Zn<sub>2</sub>Pt<sub>2</sub>K (space group P-3m1) was studied in r2SCAN, where its formation enthalpy equals -0.1 eV per atom.
Ba<sub>2</sub>SbBr (space group Fm-3m) was studied in r2SCAN+rVV10, where its formation enthalpy equals -1.8 eV per atom.
Within r2SCAN, Bi<sub>2</sub>TlO<sub>4</sub>Br (space group P4/mmm) is found to have a formation enthalpy of -1.1 eV per atom.
Within r2SCAN+rVV10, NaInTe2 (space group I-42d) is found to have a formation enthalpy of -0.7 eV per atom.
As measured, Eu(OH)3 (P63/m) has a formation enthalpy of -1332 kJ/mol (298 K). europium hydroxide (space group P2<sub>1</sub>/m) was studied in r2SCAN+rVV10, where its formation enthalpy equals -1.9 eV per atom.
EuLaRbF<sub>6</sub> (space group P-6) was studied in r2SCAN, where its formation enthalpy equals -4.0 eV per atom.
Within r2SCAN+rVV10, FeNi<sub>2</sub>Cl<sub>7</sub> (space group P-1) is found to have a formation enthalpy of -1.1 eV per atom.
Within r2SCAN, NbCo<sub>3</sub>N<sub>4</sub> (space group P-43m) is found to have a formation enthalpy of -0.2 eV per atom.
Within r2SCAN+rVV10, ZnLuTlTe<sub>3</sub> (space group Cmcm) is found to have a formation enthalpy of -0.9 eV per atom.
BiPd<sub>4</sub>Sb<sub>12</sub> (space group P1) was studied in r2SCAN, where its formation enthalpy equals -0.2 eV per atom.
Within r2SCAN+U, CoSrSiO<sub>5</sub> (space group P-1) is found to have a formation enthalpy of -2.4 eV per atom.
Within PBE, U2V (space group P6/mmm) is found to have a formation enthalpy of -0.1 eV per atom.
ordered SrHf<sub>0.5</sub>Ti<sub>0.5</sub>O<sub>3</sub> (space group P2<sub>1</sub>/c) was studied in r2SCAN+U, where its formation enthalpy equals -3.6 eV per atom.
EuBeCl4 (space group I41/a) was studied in r2SCAN, where its formation enthalpy equals -2.2 eV per atom.
Within r2SCAN+U, Mo<sub>2</sub>KF<sub>7</sub> (space group I4/mmm) is found to have a formation enthalpy of -2.8 eV per atom.
Within HSE06, SnMn<sub>2</sub>Li<sub>3</sub>As (space group P4mm) is found to have a formation enthalpy of -0.5 eV per atom.